First-principles data

NaMoGa2F6 [Fm-3m]
functional: MS1
volume: 15.5 Å³/atom